Computed values

nickel aluminum oxide (NiAl2O4) [I41/amd] was studied in LDA+U, where its DOS within ~0.4 eV of EF equals 0.427 states/eV per atom, its spin polarisation near the Fermi level equals -100 % and its largest local spin magnetic moment μ_spin equals 1.656 μ_B. Nb3SiN(110) surface [Cmcm] (12.5 Å film) was studied in HSE06, where its WF equals 3.71 eV.